Task: estimate the r²SCAN+rVV10 result for C2H4CuN8O2(10-1) surface (P-1) (terminated by H over N).
Answer: average surface stress (fxx + fyy)/2 (positive in tension) 0.0 N/m

Task: estimate the r²SCAN+rVV10 result for S2Sc2Te(011) surface (Immm) (terminated by S over Sc).
Answer: average surface stress (fxx + fyy)/2 (positive in tension) 0.3 N/m

Task: estimate the r²SCAN+rVV10 result for AlGaSe3(010) surface (Cc) (terminated by a half-occupied layer of Ga2Se2 over AlSe2).
Answer: average surface stress (fxx + fyy)/2 (positive in tension) 0.2 N/m

Task: estimate the r2SCAN result for AuIn2Ni(10-10) surface (P-3m1) (terminated by In over NiAu).
Answer: average surface stress (fxx + fyy)/2 (positive in tension) -0.2 N/m

Task: estimate the r2SCAN result for Al2O15Ti7(010) surface (C2/m) (terminated by Al2O15Ti7 over Al2O15Ti7).
Answer: average surface stress (fxx + fyy)/2 (positive in tension) -0.5 N/m

Task: estimate the r²SCAN+rVV10 result for Cd3Sb3Tl2(100) surface (C2/m) (terminated by TlSb over Tl).
Answer: average surface stress (fxx + fyy)/2 (positive in tension) 0.5 N/m

Q: What does r2SCAN give for the (14-50) surface of Y3Pd4 (R-3) (ending in YPd over YPd2)?
A: The average surface stress (fxx + fyy)/2 (positive in tension) is 1.6 N/m.

Task: estimate the r²SCAN+rVV10 result for S11Ta2Tl4(110) surface (P-1) (terminated by TlS3 over Tl).
Answer: average surface stress (fxx + fyy)/2 (positive in tension) 0.1 N/m

Task: estimate the r2SCAN result for NiPt(100) surface (C2/m) (terminated by Ni over Pt).
Answer: average surface stress (fxx + fyy)/2 (positive in tension) 2.6 N/m

Q: What does r2SCAN give for Fe3Pt(111) surface (Fm-3m) (terminated by a half-occupied layer of Fe over Fe and Pt)?
A: The average surface stress (fxx + fyy)/2 (positive in tension) is 1.0 N/m.

Task: estimate the r2SCAN result for AsMn2(101) surface (P4/nmm) (terminated by Mn over Mn and As).
Answer: average surface stress (fxx + fyy)/2 (positive in tension) -1.2 N/m

Q: What does r2SCAN give for Ca2InPd2(110) surface (C2/c) (terminated by a half-occupied layer of Ca over Pd)?
A: The average surface stress (fxx + fyy)/2 (positive in tension) is 0.8 N/m.

Task: estimate the r2SCAN result for the (112) surface of Fe7Co (C2/m) (ending in Fe7Co over Fe7Co).
Answer: average surface stress (fxx + fyy)/2 (positive in tension) 2.0 N/m

Task: estimate the r²SCAN+rVV10 result for Mg(ClO4)2·2H2O(20-1) surface (C2/m) (terminated by 2 H over O).
Answer: average surface stress (fxx + fyy)/2 (positive in tension) 0.2 N/m

Q: What does r2SCAN give for Ca2GaZn6(10-11) surface (P-3m1) (terminated by Ca over Zn)?
A: The average surface stress (fxx + fyy)/2 (positive in tension) is 0.8 N/m.

Q: What does r2SCAN give for Ag2Al7CaSr2(10-11) surface (R-3m) (terminated by a half-occupied layer of Ca over Al)?
A: The average surface stress (fxx + fyy)/2 (positive in tension) is 1.0 N/m.

Task: estimate the r2SCAN result for Sr2P4O12·6H2O(100) surface (P-1) (terminated by Sr over O).
Answer: average surface stress (fxx + fyy)/2 (positive in tension) 0.1 N/m

Q: What does r2SCAN give for Al5Ba3(10-11) surface (P63/mmc) (terminated by a half-occupied layer of Ba over Ba and Al)?
A: The average surface stress (fxx + fyy)/2 (positive in tension) is 0.6 N/m.

Task: estimate the r2SCAN result for InMg(100) surface (P4/mmm) (terminated by a half-occupied layer of Mg over In).
Answer: average surface stress (fxx + fyy)/2 (positive in tension) 0.6 N/m

Q: What does r2SCAN give for β-SiZr(010) surface (terminated by Si over Zr)?
A: The average surface stress (fxx + fyy)/2 (positive in tension) is 1.9 N/m.

Q: What does r2SCAN give for the (100) surface of B2 ZrRu (Pm-3m) (ending in half a plane of Ru over Zr)?
A: The average surface stress (fxx + fyy)/2 (positive in tension) is 1.8 N/m.

Task: estimate the r²SCAN+rVV10 result for Ruddlesden-Popper CdCl4Rb2(110) surface (terminated by a half-occupied layer of Cl over Rb2CdCl2).
Answer: average surface stress (fxx + fyy)/2 (positive in tension) 0.3 N/m

Q: What does r2SCAN give for Ca2SiZn3(111) surface (Fmmm) (terminated by 2 Zn over 2 Ca)?
A: The average surface stress (fxx + fyy)/2 (positive in tension) is 0.3 N/m.

Task: estimate the r2SCAN result for the (014) surface of Ti4Ge3Si (P21/m) (ending in Ti4Ge3Si over Ti4Ge3Si).
Answer: average surface stress (fxx + fyy)/2 (positive in tension) 2.5 N/m

Task: estimate the r2SCAN result for FeNiP(10-10) surface (P-62m) (terminated by Fe over P).
Answer: average surface stress (fxx + fyy)/2 (positive in tension) 2.2 N/m

Task: estimate the r2SCAN result for the (10-1) surface of CaMn2Bi2 (P21/m) (ending in Bi over Mn).
Answer: average surface stress (fxx + fyy)/2 (positive in tension) 0.6 N/m

Q: What does r2SCAN give for CoLaSi3(100) surface (I4mm) (terminated by CoLaSi3 over CoLaSi3)?
A: The average surface stress (fxx + fyy)/2 (positive in tension) is 2.1 N/m.

Task: estimate the r2SCAN result for AgHfS4Y(011) surface (Imma) (terminated by a half-occupied layer of Y over Ag).
Answer: average surface stress (fxx + fyy)/2 (positive in tension) -0.3 N/m

Q: What does r2SCAN give for AsCNb2 MAX phase(10-10) surface (P63/mmc) (terminated by As (out of Nb2As) over 2 Nb (out of Nb2As) and 2 C)?
A: The average surface stress (fxx + fyy)/2 (positive in tension) is 1.6 N/m.

Q: What does r2SCAN give for NScZr3(110) surface (Pm-3m) (terminated by a half-occupied layer of ScZrN over 2 Zr)?
A: The average surface stress (fxx + fyy)/2 (positive in tension) is 0.5 N/m.

Q: What does r²SCAN+rVV10 give for I10OsY6(11-3) surface (P-1) (terminated by 4 I (out of Y4OsI10) over Y, Y4OsI6 (out of Y4OsI10) and Y)?
A: The average surface stress (fxx + fyy)/2 (positive in tension) is 0.0 N/m.

Task: estimate the r2SCAN result for CaNi4Sn2(310) surface (I4/mcm) (terminated by 2 Ni over Sn).
Answer: average surface stress (fxx + fyy)/2 (positive in tension) 1.4 N/m